PBEsol gives the ZrN(100)-supported Ta_6 cluster (bare support) (lowest form found, unreacted with the surface) (remark: the same calculation in r2SCAN+rVV10 missed its lab check; a larger cell may hold a lower, longer shape) an energy gain per atom on clustering of isolated adatoms (positive if clustering is favourable) of 2.03 eV, an energy cost of splitting off one atom as an isolated adatom of 2.73 eV, an energy per metal atom referenced to the bulk phase of the metal of 1.62 eV, an E<sub>b</sub> = (E<sub>slab</sub> + n E<sub>atom</sub> − E<sub>cluster</sub>/slab)/n of 7.31 eV, a dissociation energy into adsorbed 4-atom and 2-atom clusters of 2.11 eV and a dissociation energy into adsorbed 3-atom and 3-atom clusters of 4.06 eV. RPBE//r2SCAN+rVV10 predicts that the reaction O-H* + SiCl4 → O-SiCl3* + HCl (first ligand exchange) on hydroxylated β-Ga<sub>2</sub>O<sub>3</sub>(010) with 5.8 terminal OH nm⁻² plus 5.8 bridging OH nm⁻² (1.37 nm² cell) (remark: r2SCAN+rVV10 missed its lab check on barriers; a higher saddle may lie on the way; other bonds change too) has an E<sub>act</sub> from the largest minimum-to-saddle rise of 0.26 eV and an overall ΔE‡ including the desorption step (greatest rise from any state to any that follows it) of 1.14 eV. PBEsol with a finer k-mesh on r2SCAN+rVV10 geometries gives a shorted capacitor of tetragonal (P4mm) BaTiO<sub>3</sub> (001) on SrO-ended SrRuO<sub>3</sub>(001) and under Pt(001) (17 cation planes thick, ending in TiO2, cubic perovskite SrRuO3 and fcc Pt strained to fit the film, abrupt single-domain model, polarized away from the top interface) (remark: the same calculation in HSE06 missed its lab check; sensitive to spin; a band edge is near the Fermi level in r2SCAN+rVV10, so carriers may spill into the film) an n-type SBH (polarization away from the interface) of 0.25 eV, a φ<sub>Bn</sub> at the interface where P points from the film into the electrode of 0.02 eV, a hole SBH at the interface on the tail side of the polarization vector of 1.57 eV and a hole Schottky barrier height with polarization pointing toward the interface of 1.80 eV. r2SCAN+rVV10 on rescaled PBEsol geometries gives the solute Mn on the (110) surface of W [Im-3m] (unreconstructed, with the step along [1-11], on the vicinal (5 4 -1) surface with terraces 11.6 Å wide, one Mn per 8.2 Å of step, with Mn in place of a top-layer W atom at the step's foot) (remark: relaxed with another moment than this method's) a Mn magnetic moment of 3.0 μB. HSE06 gives the As_Al defect near the Al<sub>2</sub>O<sub>3</sub>/In<sub>0.5</sub>Ga<sub>0.5</sub>As(001) interface with cation termination (1.5 Å into the amorphous Al2O3 from interface 1, the upper cation-terminated (001) face of In0.5Ga0.5As against Al2O3, at a site bonded to 4 O) (remark: one site in one model; one charge is only metastable; includes a wider rearrangement of the stack; not converged with the cell's size; this method missed its lab check) a thermodynamic charge-state transition energy (0/-2) from the valence band top of In<sub>0.5</sub>Ga<sub>0.5</sub>As of 1.54 eV, a (0/-2) charge transition level below the CBM of In<sub>0.5</sub>Ga<sub>0.5</sub>As of -1.02 eV, a defect level (0/-2) above E<sub>V</sub> of a-Al<sub>2</sub>O<sub>3</sub> of 3.83 eV, a conduction band minimum of amorphous Al<sub>2</sub>O<sub>3</sub> minus the (0/-2) charge transition level of 1.60 eV, a thermodynamic charge-state transition energy (-1/-2) from the valence band top of In<sub>0.5</sub>Ga<sub>0.5</sub>As of 1.53 eV and a (-1/-2) charge transition level below the CBM of In<sub>0.5</sub>Ga<sub>0.5</sub>As of -1.01 eV. B3LYP-D4/C-PCM predicts that the aqueous oxidation of the Si-H bond of SiF3-H by H2O2 with NH3 (3 further explicit waters, etchant at 1 mol/L, its parts already together, multistep oxidation) (remark: this method missed its lab check) has a free-energy increase ΔG at 25 °C between the two states identified by ωB97M-V as setting the barrier of 74.0 kJ/mol. rev-vdW-DF2 predicts that the reaction Al(N(CH3)2)3Cl* → Al(N(CH3)2)2Cl* + N(CH3)2* on Al/Cu-terminated θ-CuAl2(101) (remark: this method puts whole depositions too far uphill; the surface itself rearranges) has a ΔE<sub>rxn</sub> (species adsorbed separately) of -0.54 eV. r2SCAN+rVV10//rev-vdW-DF2 predicts that the reaction Si<sub>3</sub>H<sub>8</sub>* → SiH<sub>3</sub>SiH<sub>2</sub>* + SiH<sub>3</sub>* on Si-terminated TaSi<sub>2</sub>(10-12) whose surface already holds 7.9 CH<sub>3</sub>O per nm² (1.53 nm² cell) (remark: the same calculation in rev-vdW-DF2 missed its lab check on clean surfaces' barriers; the layer has a lower arrangement that the search missed; the surface itself rearranges; counts from the reactant's rearranged layer; the top may be too high, as its layer is in a higher form than the reactant's; the search may have missed a lower arrangement of the layer; may include a further rebuilding of the surface; getting through the layer probably has a higher barrier; only an estimate, as no saddle converged) has an energy of the activated complex relative to the reactant in the gas phase of 1.05 eV. r2SCAN+rVV10//rev-vdW-DF2 gives additional H atom adsorbed on the Al-terminated (100) surface of RuAl carrying 13.6 preadsorbed H per nm² (1.61 nm² cell) (remark: the same calculation in rev-vdW-DF2 missed its lab check on clean surfaces) a formation energy referenced to gas-phase H<sub>2</sub> of -0.18 eV. HSE06-D3(BJ)//r2SCAN+rVV10 predicts that the reaction HCl(g) → Cl* + H* (dissociative adsorption; Cl goes to the In adatom and H to the In rest atom) at an adatom and the nearest rest atom (bare In and bare In) on clean InN(0001)-(2×2) surface with In adatoms (1.30 nm² cell) (remark: r2SCAN+rVV10 missed its lab check on barriers; a barrierless path may exist; the path was followed in a higher electronic state) has a saddle-point energy relative to the separated reactants of -0.03 eV. HSE06 ΔSCF on r2SCAN+rVV10 geometries predicts that a surface Ga atom (bonded to 3 N, and to Cl of the adsorbate; 1.9 Å below the adsorbate-free surface's top heavy atom) beside reacted SiMe3Cl (split into C3H10OSi (with OH from the slab, with no bond to the surface) and Cl (on Ga)) on GaN(0001) with 75% OH and 25% H<sub>2</sub>O on the top-layer Ga sites (coverage 0.95 per nm²) (remark: its lab check passed, but had no case like this; the slab has an unscreened polarization field; the surface is metastable, as it has a lower form; the slab's own field lowers the top's lines by roughly 0.2 eV against the substrate's; its calibration, in a metal, may not carry over; other products may be lower) has a Ga 2p3/2 binding energy (referenced to the vacuum level of the adsorbate-free surface, calibrated to one measured line) of 1122.46 eV. r2SCAN+rVV10 predicts that a shorted PbTiO<sub>3</sub> FeCAP (P4mm phase, (001) orientation) with RuO<sub>2</sub>-terminated SrRuO<sub>3</sub>(001) on both sides (17 cation planes thick, ending in PbO, cubic perovskite SrRuO3 strained to fit the film, abrupt single-domain model, with La in place of all the outermost cations at its top interface, polarized away from the top interface, planes counted from the interface that the polarization points away from) (remark: not checked against measurements) has an out-of-plane polar offset Δz(cation–anion) at cation plane 1 of 0.07 angstrom, an out-of-plane polar offset Δz(cation–anion) at cation plane 2 of 0.30 angstrom, an out-of-plane polar offset Δz(cation–anion) at cation plane 3 of 0.39 angstrom, an out-of-plane polar offset Δz(cation–anion) at cation plane 4 of 0.29 angstrom, an out-of-plane polar offset Δz(cation–anion) at cation plane 5 of 0.39 angstrom and an out-of-plane polar offset Δz(cation–anion) at cation plane 6 of 0.29 angstrom. DD-PBE0 on HSE06 geometries gives the Ga<sub>Mg</sub>–Ga<sub>Mg</sub> pair in MgO [Fm-3m] (charge -1, spin 1/2, about C2h symmetry, nucleus: Mg with 6 O at 2.01 to 2.12 Å, 4.24 Å from the atom with the most spin, mean of 4 alike) (remark: this charge is never the stable one) a ²⁵Mg quadrupolar coupling constant C<sub>Q</sub> of -4.47 MHz and a Voronoi spin population of the atom of 0.004 electrons. r2SCAN gives an O atom (bonded to 3 Ga; 3.24 Å from the defect) at an O vacancy with one H 3.2 Å away (charge -1; as H on metal; the missing O was bonded to 3 In and 1 Ga; the metals nearest to the vacant site are Ga at 1.7 Å, In at 1.8 Å, In at 2.5 Å, Ga at 3.6 Å and Ga at 3.7 Å) in a-InGaO (In:Ga = 1:1) (remark: such values missed their lab check; a learned potential made the glass; metals trap two of the electrons, and in HSE06 such forms are almost never as stable as charge +1) an oxygen-17 quadrupolar coupling C_Q of 5.00 MHz and an asymmetry parameter η of the electric field gradient tensor of 0.49. PBEsol on r2SCAN+rVV10 geometries gives a shorted capacitor of polar (Pca21) Hf0.5Zr0.5O2 (001) between Ta-ended TaN(111) electrodes (8 cation planes thick, ordered alloy, rock-salt TaN strained to fit the film, abrupt single-domain model, polarization counted from cubic fluorite, with 1/2 O removed and 1/2 N added for each outermost cation at its top interface, polarized away from the top interface) (remark: the same calculation in HSE06 missed its lab check; an electrode reconstructed) an n-type SBH (polarization away from the interface) of 1.16 eV, a φ<sub>Bn</sub> at the interface where P points from the film into the electrode of 1.59 eV, a hole SBH at the interface on the tail side of the polarization vector of 2.89 eV and a hole Schottky barrier height with polarization pointing toward the interface of 2.46 eV. a mean-field microkinetic model on optB88-vdW//rev-vdW-DF2 (worse than guessing on published processes) predicts that thermal ALD of Pt on Pt(111) from Pt(CH3)2(CO)2, then N2H4 (doses: 10 Pa for 2 s then 100 Pa for 10 s, with 5 s purges) (remark: this model missed its lab check; the model has no sink for the precursor's carbon, so any that stays limits growth; self-limited growth, with solid C favoured) has a net per-cycle Pt growth at 100 °C of 5.0 atoms/nm², a net per-cycle Pt growth at 200 °C of 6.0 atoms/nm² and a net per-cycle Pt growth at 300 °C of 6.3 atoms/nm². r2SCAN gives an O atom (bonded to 2 Ga and 1 Zn; 2.88 Å from the defect) at interstitial H (charge -1; as H on metal; nearest metals Ga at 1.8 Å, In at 2.1 Å, Ga at 2.5 Å, Zn at 2.6 Å and Ga at 2.6 Å) in amorphous indium gallium zinc oxide with an atomic ratio of In:Ga:Zn = 1:3:2 (remark: not checked against measurements; a learned potential made the glass; usually not the lowest form at this charge; without the cell's charged background, about 0.2 eV higher per unit of positive charge; with the core hole its sign may differ) an initial-state ΔBE(O 1s) vs. the O mean in the defect-free film of 0.00 eV and an initial-state contribution to the O 1s binding energy shift, referenced to the same atom with no defect present of -0.08 eV. r2SCAN+rVV10 predicts that the band of the Ge-C stretch of CH3 bonded to Ge (one mode per cell) at the reacting site after the step SiH3CH3(g) → SiH3* + CH3* (at the two atoms of one dimer (bare Ge and bare Ge)) on H/Si(001)-(2×1) (fully covered apart from the reacting sites) (2.4 nm² cell) (remark: not checked against measurements; the product may have lower forms) has an I<sub>IR</sub> per cell (E ⊥ surface) of 2.2 km/mol. PBEsol ΔSCF on HSE06 geometries predicts that a Hf atom (bonded to 6 O at 2.05 to 2.25 Å; 2.2 Å from the defect's centre; 4.1 Å into the monoclinic HfO2 from the interface) at an O vacancy (charge +1; spin moment 1 μB; 5.9 Å into the monoclinic HfO2 from the interface) in a stack of m-HfO<sub>2</sub>(001)/a-SiO<sub>2</sub> heterostructure (remark: atoms' shifts narrowly missed their lab check; one small model of the interface; includes a move of the unpaired electrons, which photoemission may not show; the frozen core made Hf's shifts 21% too large in test molecules) has a final-state relaxation contribution to the Hf 4f BE shift relative to the average for atoms inside pristine monoclinic HfO<sub>2</sub> of -0.29 eV. RPBE//rev-vdW-DF2 predicts that the reaction MoO2(acac)2* → MoO(acac)2* + O* on Mo(110) precovered with 9.1 NH per nm² (1.75 nm² cell, acac: acetylacetonate) (remark: the layer has a lower arrangement that the search missed; the barrier may be too high, as the path starts above the reactants' lowest state; the layer rearranges into a higher form than its reference, and a lower one may exist; any barrier to entering the layer is left out) has an energy of the activated complex relative to the reactant in the gas phase of 1.61 eV. HSE06 gives the Cu<sub>Zn</sub>–Na<sub>Zn</sub> pair in wurtzite ZnO (charge 0, spin 1, about Cs symmetry, nucleus: O with 1 Cu at 1.89 Å and 3 Zn at 2.02 to 2.04 Å, 1.89 Å from the atom with the most spin, mean of 2 alike) a ¹⁷O principal hyperfine coupling constant (smallest in magnitude) of -3.30 MHz, an intermediate-magnitude principal value of the ¹⁷O hyperfine tensor of -8.04 MHz, a ¹⁷O A-tensor eigenvalue of largest magnitude of -62.5 MHz and a core-polarization contribution to the ¹⁷O isotropic hyperfine coupling constant of 17.8 MHz. r2SCAN gives an In atom (bonded to 6 O; 3.35 Å from the defect) at interstitial H (charge -1; as a hydroxyl; nearest metals Zn at 2.4 Å, Zn at 2.5 Å, Zn at 2.6 Å, Zn at 2.8 Å and In at 3.3 Å) in a-InZnO (In:Zn = 1:1) (remark: such values missed their lab check, which had only other elements; a learned potential made the glass; it may ionize in a larger cell; metals trap two of the electrons, and in HSE06 such forms are almost never as stable as charge +1) a ¹¹⁵In nuclear quadrupole coupling constant (C_Q) of -179 MHz and an asymmetry parameter η of the electric field gradient tensor of 0.79. HISS gives interstitial-type O defect near the boundary of non-crystalline Al<sub>2</sub>O<sub>3</sub> on non-crystalline In<sub>3</sub>GaZn<sub>2</sub>O<sub>8</sub> (2.5 Å into the amorphous In3GaZn2O8 from interface 2, bonded to 1 Ga + 2 In + 1 Zn at charge +1, bonded to 3 In + 1 Zn at charge -2) (remark: one site in one model; not converged with the cell's size; the same calculation in HSE06 missed its lab check) a defect effective U parameter centered on charge state -1 of -1.58 eV. r2SCAN gives V_Al near the Al<sub>0.25</sub>Ga<sub>0.75</sub>N/GaN(0001) interface, with the Al<sub>0.25</sub>Ga<sub>0.75</sub>N pseudomorphic (1.0 Å into the Al0.25Ga0.75N from interface 2, the N face, (000-1), of GaN against Al0.25Ga0.75N, at a site bonded to 4 N) (remark: one site in one model; the same calculation in HSE06 missed its lab check) a thermodynamic charge-state transition energy (0/-1) from the valence band top of GaN of 0.94 eV, a thermodynamic charge-state transition energy (-1/-2) from the valence band top of GaN of 1.30 eV and a thermodynamic charge-state transition energy (-2/-3) from the valence band top of GaN of 1.70 eV.